DFT results

Crystal  Space group  System  Functional  Remark  Result
BCuO2  I-42d  -  r2SCAN+SOC  The undoped crystal's own electrons and holes change the coefficient by 10 μV/K or more up to 10¹⁹ per cm³ at 900 K, and the second set's often at heavier doping and lower temperature too. Those values, of which some even have their sign reversed, hang on the gap, and on giving electrons and holes the same relaxation time. r2SCAN usually makes a gap too narrow. HSE06 gives these bands a gap of 2.85 eV; The holes are so heavy that they may hop rather than move in bands, which the calculation assumes  ni(900 K) 6.4e+17 per cm³
O5ReSm2  P4/n  -  DFT (r2SCAN)  -  lattice vibrational free energy at 50 K 60 meV atom⁻¹; lattice vibrational free energy at 100 K 58 meV atom⁻¹; lattice vibrational free energy at 200 K 47 meV atom⁻¹; lattice vibrational free energy at 298 K 28 meV atom⁻¹; lattice vibrational free energy at 600 K -67 meV atom⁻¹; lattice vibrational free energy at 1000 K -249 meV atom⁻¹
Cr2FeS3Se  Cm  -  r2SCAN+U and HSE06  -  elastic constant C46 -1.5 GPa
CaI2  P-3m1  at 300 K  r2SCAN+rVV10  -  lattice contribution to the thermal conductivity 2.3 W m-1 K-1; κ_lat without phonon-isotope scattering 2.3 W m-1 K-1; lattice thermal conductivity of a polycrystal with 100 nm grains 1.8 W m-1 K-1; lattice contribution to the thermal diffusivity 2.3 mm²/s; volumetric heat capacity at constant volume 1.00 MJ/(m³ K); heat-capacity-weighted anharmonic linewidth (% of frequency) 1.8